Computed values

Crystal & System & Functional & Remark & Result \\
\hline
freestanding (112)-oriented tetragonal ZrO2 (P42/nmc) thin film with a thickness of 4 cation layers & indexed on a 3.6 × 3.6 × 5.2 Å cell, bare & LDA on r²SCAN+rVV10 geometries & not checked against measurements; the film left that phase as it relaxed, and what it became depends on the search & surface excess energy per unit area relative to the parent crystal, averaged over both sides 1.514 J m⁻²; energy with respect to the bulk monoclinic (P21/c) phase 928.6 meV per cation; absolute vacuum-level difference between the two surfaces 0.00 eV \\
vacuum-separated HfO2 (111) slab containing 5 cation planes and constructed from the non-centrosymmetric orthorhombic structure (space group Pca2_1) & polar axis c, with 1 × (O replaced by 2 Cl) on each face per 45 Å² cell & r²SCAN on r²SCAN+rVV10 geometries & not checked against measurements; includes the effect of the field from its faces' net charge & area-normalized excess energy ΔE/2A (average of both faces, relative to the crystal and free HCl and H2O at 0 K) 0.896 J m⁻²; relative energy (references: monoclinic P21/c bulk, free HCl and free H2O, 0 K) 313.0 meV per cation; formation energy of the Cl-substituted slab from the clean slab and HCl with loss of H2O, per O replaced by 2 Cl (negative if favourable) -1.697 eV \\
vacuum-separated Hf0.5Zr0.5O2 (011) slab containing 8 cation planes and constructed from the non-centrosymmetric orthorhombic structure (space group Pca2_1) & polar axis c, Hf and Zr in alternate planes, with 2 H2O taken up on each face per 37 Å² cell & r²SCAN on r²SCAN+rVV10 geometries & not checked against measurements; includes the effect of the field from its faces' net charge; it may have no barrier to the lower form; only metastable & surface excess energy per unit area relative to the parent crystal and gaseous H2O at 0 K, averaged over both sides 0.372 J m⁻²; ΔE vs. bulk m-phase (P21/c) and free H2O at 0 K 163.5 meV per cation \\
free-standing GeO2 in the rutile structure (P42/mnm, (101) slab, thickness = 2 cation layers) & bare & r²SCAN+rVV10 & not checked against measurements; the film left that phase as it relaxed, and what it became depends on the search & surface excess energy per unit area relative to the parent crystal, averaged over both sides 1.447 J m⁻²; relative energy E_rel (bulk P42/mnm rutile = 0) 1045.7 meV per cation; absolute vacuum-level difference between the two surfaces 0.00 eV \\
(0001) slab in vacuum with 2 cation layers cleaved from bulk wurtzite ZnO (space group P6_3mc) & 2×2 cell, with 1 × (O²⁻ added on the positive face and O²⁻ taken off on the negative face) per 36 Å² cell, faces named by its polarization as cut & HSE06 on r²SCAN+rVV10 geometries & not checked against measurements; the film left that phase as it relaxed, and what it became depends on the search; the phase may yet survive in DFT & surface excess energy per unit area relative to the parent crystal, averaged over both sides 0.651 J m⁻²; excess energy over wurtzite bulk (P63mc) 367.3 meV per cation; difference in vacuum energy level, positively poled face minus negatively poled face -0.01 eV \\
(0001) slab in vacuum with 6 cation layers cleaved from bulk wurtzite AlN (space group P6_3mc) & bare & r²SCAN+rVV10 & not checked against measurements; unsure, as the film's gap is nearly or fully closed in r2SCAN+rVV10; includes the effect of the field from its faces' net charge; it may have no barrier to the lower form; only metastable & surface excess energy per unit area relative to the parent crystal, averaged over both sides 4.002 J m⁻²; excess energy over wurtzite bulk (P63mc) 693.8 meV per cation; ΔE above the lowest-energy configuration found for the same film 120 meV per cation \\
a free-standing (0001) film of 4 cation layers cut from hexagonal (P-3m1) La2O3 & indexed on a 3.9 × 3.9 × 6.1 Å cell, 2×2 cell, with 7 H2O taken up on each face per 53 Å² cell & r²SCAN on r²SCAN+rVV10 geometries & not checked against measurements; the film left that phase as it relaxed, and what it became depends on the search; the phase may yet survive in DFT & surface excess energy per unit area relative to the parent crystal and gaseous H2O at 0 K, averaged over both sides -1.451 J m⁻²; energy relative to the bulk hexagonal (P-3m1) phase and free H2O at 0 K -605.0 meV per cation \\